At the HSE level, interstitial H near Si3N4-covered polar faces of Al0.25Ga0.75N (5.7 Å deep in a-Si3N4 from interface 2 with the (000-1) N face of Al0.25Ga0.75N, coordination 1 N (q = +1), 1 Si (q = -1)) (remark: one site in one model; one charge is only metastable; its rebonding leaves an atom further out short of a bond; the H stays a proton, with its electrons on the stack's own atoms; this method missed its lab check; includes rebonding) shows an optical (vertical) defect level for charge 0 → +1, referenced to the valence band edge of Al0.25Ga0.75N of 2.55 eV, a Franck-Condon relaxation energy in charge state +1 after the vertical transition from 0 of 2.00 eV and a configuration coordinate displacement ΔQ for the +1/0 transition of 7.9 amu^½ Å.